{"formula": "B3 zinc oxide", "xc": "r²SCAN", "formation enthalpy [eV per atom]": -1.6, "experiment": "ZnO (zincite, P63mc): formation enthalpy = -348.3 kJ/mol (298 K)"}